DFT results

As dangling bond (backed by two Ga and one As) with added H near the interface of Al2O3 on As-terminated GaAs(001), 1.2 Å into the GaAs from interface 2, the lower As-terminated (001) face of GaAs against Al2O3 by HSE06 (remark: one site in one model; shallow levels aren't counted; a lower structure may be missing) -> charge state stable throughout the band gap of GaAs 0.00 e